Computed values

| Crystal | Case | Method | Remark | Energy change from the stoichiometric interface, relative to H$_2$ at 0 K, uncorrected [eV per H added] |
|---|---|---|---|---|
| a shorted capacitor of polar (Pca21) Hf0.5Zr0.5O2 (001) between Ta-ended TaN(111) electrodes | 8 cation planes thick, ordered alloy, rock-salt TaN strained to fit the film, abrupt single-domain model, polarization counted from cubic fluorite, with 1/2 H added for each outermost cation at its top interface, polarized toward the top interface | RPBE on r2SCAN+rVV10 geometries | not checked against measurements; an electrode reconstructed; an electrode reconstructed in the reference capacitor; includes any change in the interface's reconstruction | -0.77 |
| MFM capacitor at V = 0 (film: Pca21 HfO$_2$ (001), both electrodes: W (110)) | 8 cation planes thick, bcc W strained to fit the film, abrupt single-domain model, polarization counted from cubic fluorite, with 1/2 H added for each outermost cation at its top interface, polarized toward the top interface | r2SCAN+rVV10 | not checked against measurements; includes any change in the interface's reconstruction | -0.71 |